tetragonal Sr2ScTaO6 (P4/mmm), +3.6% shear strain between [110] and [001]
functional: DFT (PBE)
remark: doubtful
hole eff. mass (directional harmonic avg.): 1.498 m_e

tetragonal ZrOS (P4/nmm), -0.75% biaxial strain in the (001) plane
functional: DFT (PBE)
hole eff. mass (directional harmonic avg.): 0.487 m_e
strain energy per atom: 1.592 meV atom⁻¹
average in-plane stress (σ_xx + σ_yy)/2 (tensile > 0): -2.364 GPa

monoclinic GaAl2N3 (Cm)
functional: GLLB-SC
hole eff. mass (directional harmonic avg.): 0.729 m_e

tetragonal Mg2SnSiN4 (I-4)
functional: r2SCAN meta-GGA
hole eff. mass (directional harmonic avg.): 1.098 m_e
polycrystalline shear modulus in the Voigt-Reuss-Hill approximation: 84.00 GPa
polycrystalline Young's modulus (Hill): 214.1 GPa
elastic stiffness constant C11: 237.8 GPa
elastic stiffness constant C12: 104.4 GPa